| Crystal | Symmetry | Theory | Result |
|---|---|---|---|
| Ga₄Mn₃ | #12 | r2SCAN | manganese 3d density of states at the Fermi energy per eV per manganese atom 0.72; gallium 4s density of states at the Fermi energy per eV per gallium atom 0.037; gallium 4p density of states at the Fermi energy per eV per gallium atom 0.22 |
| FeGaTa₄ | #124 | r2SCAN | tantalum 5d density of states at the Fermi energy per eV per tantalum atom 0.58; iron 3d density of states at the Fermi energy per eV per iron atom 0.78; gallium 4s density of states at the Fermi energy per eV per gallium atom 0.013; gallium 4p density of states at the Fermi energy per eV per gallium atom 0.16 |
| Ca8Mg | I4/mmm | r2SCAN | calcium 3d density of states at the Fermi energy per eV per calcium atom 0.81 |
| Cu₄Y₅Zn | #123 | r2SCAN | yttrium 4d density of states at the Fermi energy per eV per yttrium atom 0.75; copper 3d density of states at the Fermi energy per eV per copper atom 0.089; zinc 3d density of states at the Fermi energy per eV per zinc atom 0.015 |